DFT results

Within HSE12s, MgIn3 [#69] is found to have a density of states within about 0.4 eV of the Fermi level of 0.362 states/eV per atom.